First-principles data

compound; space group; method; result
Ta2P5; Pnma; DFT-HSE06; calculated E_gap with SO coupling 0.00 eV
monoclinic Ba2LaAl2Sb4; C2/m, #12; r2SCAN+rVV10; mean imaginary part of the interband dielectric function from 800 to 2500 nm 6.2
Rb2NaNbSe4; Fddd; DFT-HSE06; "calculated direct gap Eg^dir 2.76 eV; calculated E_gap with SO coupling 2.75 eV"
rhombohedral Sc4RhPt2Zn; R-3m, #166; DFT-r2SCAN; "CIE L* 70; CIELAB a* 6; CIE b* 17; C* 18"
Rb3UNp3Se8; R-3m; r2SCAN+rVV10; mean atomic volume 33.5 A^3/atom
tetragonal YCoSi; P4/nmm, #129; DFT-r2SCAN; "d ln M/d ln V 2.08; hydrostatic bulk modulus 95.2 GPa"
CsRb2AgF5; Immm; DFT-r2SCAN; "shortest Ag–F bond length 2.19 Å; shortest Rb–F bond length 2.75 Å; shortest Cs–F bond length 3.22 Å"
K3SrCm2O6; C2/m; DFT-r2SCAN; net magnetic moment 0.00 μB per formula unit
tetragonal LaCoZn2Ga; P4/mmm, #123; DFT-r2SCAN; "spontaneous magnetization 0.11 T; spin polarization P at the Fermi energy -20 %"
rhombohedral Na2IrTeO6; R3, #146; DFT-r2SCAN; "mean Bader atomic volume of sodium 8.3 Å³; mean Bader atomic volume of iridium 12.6 Å³; mean Bader atomic volume of tellurium 9.2 Å³; mean Bader atomic volume of oxygen 14.7 Å³"
triclinic La3Mo14O30; P1, #1; r2SCAN+U; magnetic moment 0.00 μB/atom
orthorhombic Zr5FeBi2; Pbam, #55; DFT-r2SCAN; mean atomic volume 22.6 A^3/atom